| compound | symmetry | system | functional | remark | work function φ [eV] |
|---|---|---|---|---|---|
| Co8Mo(001) | #139 | slab thickness = 3.5 Å | PBEsol+SOC | doubtful | 4.7 |